{"compound": "Ga2Zn3Se6", "space_group": "R3", "method": "DFT-HSE06", "theoretical direct band gap [eV]": 2.23}
{"compound": "Cd3Si8C8", "space_group": "P3m1", "method": "DFT-r2SCAN", "ΔEf [eV/atom]": -0.22}